Computed values

Crystal; Symmetry; Case; Theory; Remark; Result
NiO3Si; #148; -0.75% [0001] uniaxial strain; PBEsol; -; "maximum local spin moment 1.572 Bohr magnetons; E(ε) − E(0) 0.466 meV/atom; uniaxial normal stress (compression negative) -2.292 GPa"
F4LaTl; #123; -; AM05; -; heat of formation -3.29 eV/atom
ordered Sr0.75Ca0.25Cl2; #221; -; r2SCAN; -; heat of formation -2.79 eV/atom
Ba2H2Se; #139; -; PBEsol; -; K0 38 GPa
SrCu4As2; R-3m; -; HSE06; -; computed energy band gap 0.00 eV
Cl6CsMnSc; #149; -; HSE06; -; maximum local spin moment 4.630 Bohr magnetons
monoclinic Ba2BiO6Ta; -; -; MACE-MPA-0 (machine-learned potential); -; heat of formation -2.70 eV/atom
BaPdTe; #216; -; rVV10; without LO-TO splitting; highest Γ-point phonon frequency 115 1/cm
Ir5V; #123; -; r²SCAN+rVV10; doubtful: it includes the strain energy of another functional's geometry; heat of formation -0.20 eV/atom
ZnN6; P21/c; +2% biaxial strain in the (001) plane; optB88-vdW; -; computed energy band gap 3.53 eV
Lu3S8Y; #1; -; PBEsol; -; "lowest q = 0 optical phonon frequency ν_opt (minus sign if imaginary) 60.17 1/cm; ⟨ε∞⟩ 7.541; orientationally averaged refractive index in the long-wavelength limit 2.746"
HgPb2Cl4; C2/m; -; r2SCAN; -; cell volume per atom 36.3 Å^3/atom